We ran r²SCAN on Cu4Al7NiO16 (Cmm2, No. 35) (close pair) (remark: doubtful: the cells may differ in a second way, such as a distortion that only some of them made, so their differences needn't come from the stated change) and found that its interaction energy of the pair (negative for attraction) is 0.551 eV.
We ran SevenNet-0 (machine-learned potential) on Ag10FeCu5 (P4mm, No. 99) (middle pair) and found that its interaction energy of the pair (negative for attraction) is -0.006 eV.
When Cu4Zn2Si2TeSe7 (P1, No. 1) (close pair) is calculated with r2SCAN+rVV10+SOC (remark: doubtful: it includes the strain energy of another functional's geometry), the interaction energy of the pair (negative for attraction) is 0.134 eV.
We ran HSE on Mn7VB8 (Cc, No. 9) (far pair) (remark: doubtful: it includes the strain energy of another functional's geometry) and found that its interaction energy of the pair (negative for attraction) is 0.077 eV.
When Pd8PtTe6 (Pm) (middle pair) is calculated with r2SCAN+SOC (remark: doubtful: it includes the strain energy of another functional's geometry), the interaction energy of the pair (negative for attraction) is -0.006 eV.
We ran DFT-LDA on In7SnAs5Sb (P1, No. 1) (far pair) (remark: doubtful: it includes the strain energy of another functional's geometry) and found that its interaction energy of the pair (negative for attraction) is -0.011 eV.
When In2Ga6AsSe7 (P1) (far pair) is calculated with HSE06+D3(BJ) (remark: doubtful: it includes the strain energy of another functional's geometry), the interaction energy of the pair (negative for attraction) is -0.220 eV.
When Sc10TaGe5 (Amm2, No. 38) (middle pair) is calculated with GGA-PBEsol (remark: doubtful), the interaction energy of the pair (negative for attraction) is 0.064 eV.
When Y5ErO9 (P31m, No. 157) (middle pair) is calculated with MACE-MPA-0 (machine-learned potential), the interaction energy of the pair (negative for attraction) is -0.003 eV.
We ran r²SCAN on Ni17Si (C2/m) (middle pair) (remark: doubtful: it includes the strain energy of another functional's geometry) and found that its interaction energy of the pair (negative for attraction) is -0.023 eV.
We ran HSE on LuCd8S9 (R3m, No. 160) (far pair) (remark: doubtful: it includes the strain energy of another functional's geometry) and found that its interaction energy of the pair (negative for attraction) is 0.452 eV.
When Zr7TaHg8 (Fmmm, No. 69) (close pair) is calculated with HSE (remark: doubtful: it includes the strain energy of another functional's geometry), the interaction energy of the pair (negative for attraction) is -0.042 eV.
We ran r²SCAN on Ga12Al9Ge2P19 (P1) (close pair) (remark: doubtful) and found that its interaction energy of the pair (negative for attraction) is -0.085 eV.
We ran r2SCANh on BiSb11Te12 (Pm, No. 6) (close pair) (remark: doubtful: it includes the strain energy of another functional's geometry) and found that its interaction energy of the pair (negative for attraction) is 0.004 eV.
We ran r²SCAN on Sn6GaGe8C3 (P1, No. 1) (far pair) (remark: doubtful) and found that its interaction energy of the pair (negative for attraction) is -0.158 eV.
We ran r²SCAN on Ag4Te11SI4 (P1, No. 1) (far pair) and found that its interaction energy of the pair (negative for attraction) is -0.039 eV.